PBEsol on HSE06 geometries gives the F–Be complex (F<sub>C</sub>–Be<sub>Si</sub>) in 4H-silicon carbide (4H polytype, charge 0, spin 1/2, on the hexagonal site of Si and the quasi-cubic site of C, about C1 symmetry, nucleus: Si with 4 C at 1.84 to 1.91 Å, 3.12 Å from the atom with the most spin) (remark: this charge is never the stable one) a local spin population from Voronoi analysis of 0.016 electrons.
HSE06 hybrid DFT predicts that the Y–Nb complex (Y<sub>Hf</sub>–Nb<sub>Hf</sub>) in monoclinic hafnia (charge -1, spin 1/2, about C1 symmetry, nucleus: Hf with 7 O at 2.01 to 2.28 Å, 3.4 Å from the atom with the most spin) has a local spin population from Voronoi analysis of 0.005 electrons and an integrated d spin density inside the atomic PAW sphere of 0.005 electrons.